Calculated properties

LaLuF6 [C2/m]; r2SCAN; volume per atom: 12.6 Å³ per atom
Li2ZnSiS4 [Pc]; r2SCAN+rVV10; volume per atom: 19.2 Å³ per atom